compound  case  method  nearest surface Ru distance from adsorbate C [Å]  maximum C-C bond length within the adsorbate [Å]
PhEt adsorbed on Ru(10-15)  PhEt: ethylbenzene  rev-vdW-DF2  2.18  1.53